DFT results

[r²SCAN molecular dynamics] fluorinated (-111) surface of monoclinic HfO₂ with 18.3 fluorine atoms per square nanometer, recoil ejection of F from the surface, kick 25° from the outward normal at a random open azimuth to the outermost F, which has 1 F-Hf bond to the surface, 1.31 nm² cell at 0 K (remark: not checked against measurements; from the kinematics of one elastic head-on hit from behind, so not a sputtering threshold): minimum incident He ion energy to reach the recoil threshold = 13.8 eV, minimum incident Ne ion energy to reach the recoil threshold = 7.95 eV, minimum incident Ar ion energy to reach the recoil threshold = 9.09 eV, minimum incident Kr ion energy to reach the recoil threshold = 13.2 eV, minimum incident Xe ion energy to reach the recoil threshold = 18.0 eV, electron beam energy at the knock-on threshold = 64.7 keV
[r²SCAN molecular dynamics] F-modified Mo(110) (7.2 F nm⁻² added to the bare surface), recoil ejection of F from the surface, momentum imparted along the outward normal to the topmost atom, F, held to the surface by 3 F-Mo bonds, 0.84 nm² surface cell at 0 K (remark: this method missed its lab check on differences between elements' cohesive energies; the fragment may still share charge with the slab where its flight was stopped; may be off, as the trajectory didn't conserve energy well; from the kinematics of one elastic head-on hit from behind, so not a sputtering threshold): minimum incident He ion energy to reach the recoil threshold = 9.69 eV, minimum incident Ne ion energy to reach the recoil threshold = 5.58 eV, minimum incident Ar ion energy to reach the recoil threshold = 6.38 eV, minimum incident Kr ion energy to reach the recoil threshold = 9.25 eV, minimum incident Xe ion energy to reach the recoil threshold = 12.6 eV, electron beam energy at the knock-on threshold = 46.2 keV